Calculated properties

gas-phase dissociative electron attachment e⁻ + AlH(iPr) → AlH⁻ + iPr | B2GP-PLYP-D3(BJ)//ωB97X-D3(BJ) (remark: not checked against measurements) | thermochemical onset at 0 K: 1.41 eV